HSE06 on r²SCAN geometries run on indium gallium oxide (amorphous, 1 In per 2 Ga), O atom (bonded to 2 In and 1 Ga; 3.75 Å from the defect) at interstitial H (charge -1; as H on metal; nearest metals In at 1.8 Å, In at 1.9 Å, Ga at 2.6 Å, Ga at 3.0 Å and Ga at 3.1 Å) (remark: such values missed their lab check; a learned potential made the glass; usually not the lowest form at this charge; includes a lasting rearrangement of the glass) finished: nuclear quadrupole coupling constant C_Q of ¹⁷O = 5.50 MHz